Simulation summary

[r²SCAN] Ca4In2Al (#166): mean Bader basin volume (Ca) = 17.3 Å³, mean Bader basin volume (In) = 56.2 Å³, mean Bader basin volume (Al) = 34.9 Å³
[r²SCAN] Zr2AuIn (#139): reflectance (450 nm) = 43 %, reflectance (550 nm) = 42 %, reflectance (633 nm) = 44 %, reflectance (650 nm) = 46 %
[r²SCAN] Ca3La3Ge4 (Amm2): mean interband ε2 from 800 to 2500 nm = 13
[r²SCAN] Cs2LiPdF6 (#12): energy of formation = -2.49 eV per atom